First-principles data

crystal	system	theory	result
transition state for protolytic elimination of HF from IrF₆ + (CH₃)₂NNH₂ to form Ir(CH₃N(CH₃)NH)F₅ in the gas phase	on the doublet potential energy surface	ωB97X-D3(BJ)	absolute value of the imaginary frequency 539 cm^-1; Hirshfeld charge of the first reactant fragment -0.80 e; sum of atomic spin populations over the first reactant 0.12
first transition structure for H₃O⁺-assisted scission of the Ti-O bond of Ti(OH)₃-OTi(OH)₃, a molecular model of TiO₂, by HF in water	3 further explicit waters, etchant at 1 mol/L, its parts already together, a path on which the metal first binds the new group; at this point: Ti-F forms and H transfer	B3LYP-D4/C-PCM	absolute value of the imaginary frequency 235 cm^-1
transition state of the gas-phase abstraction Rh(EtCp)(CO)2 + H → Rh(cyclo[C(CHCH3)CHCHCHCH])(CO)2 + H2	on the doublet potential energy surface	ωB97X-D3(BJ)	absolute value of the imaginary frequency 1370 cm^-1; Hirshfeld charge of the first reactant fragment 0.02 e; sum of atomic spin populations over the first reactant 0.52
ReCl₅ + SiH(CH₃)₃ → ReHCl₄ + SiCl(CH₃)₃ ligand-exchange transition state in the gas phase	on the S = 1 surface	ωB97X-D3(BJ)	absolute value of the imaginary frequency 158 cm^-1; rhenium–silicon interatomic distance for the additional bond joining the reactants 3.13 Å; Mayer bond order of the additional Re–Si bond between the two reactants 0.19; Hirshfeld charge of the first reactant fragment -0.21 e; sum of atomic spin populations over the first reactant 2.00
second activated complex formed when an aqueous HF₂⁻ ion cleaves the yttrium–oxygen bond of the Y₂O₃ model compound YCl₂(H₂O)-OY(OH)₂(H₂O)	3 further explicit waters, etchant at 1 mol/L, a path on which the metal first binds the new group; at this point: Y-F forms	B3LYP-D4/C-PCM	absolute value of the imaginary frequency 107 cm^-1
transition state for the gas-phase protolysis reaction W(CH₃O)Cl₄ + CH₃OH → W(CH₃O)₂Cl₃ + HCl	on the doublet potential energy surface	ωB97X-D3(BJ)	absolute value of the imaginary frequency 599 cm^-1; Hirshfeld charge of the first reactant fragment -0.07 e; sum of atomic spin populations over the first reactant 0.99
transition state of the gas-phase ligand exchange Ni(CH2CHCH2)Cp + GeH4 → NiHCp + GeH3CH2CHCH2	on the S = 1 surface	ωB97X-D3(BJ)	absolute value of the imaginary frequency 164 cm^-1; nickel–germanium interatomic distance for the additional bond joining the reactants 2.55 Å; Mayer bond order of the additional Ni–Ge bond between the two reactants 0.34; Hirshfeld charge of the first reactant fragment 0.11 e; sum of atomic spin populations over the first reactant 1.87
transition state of the gas-phase abstraction Rh(EtCp)(CO)2 + CH3 → Rh(cyclo[C(CHCH3)CHCHCHCH])(CO)2 + CH4	on the doublet potential energy surface	ωB97X-D3(BJ)	absolute value of the imaginary frequency 1586 cm^-1; Hirshfeld charge of the first reactant fragment 0.01 e; sum of atomic spin populations over the first reactant 0.45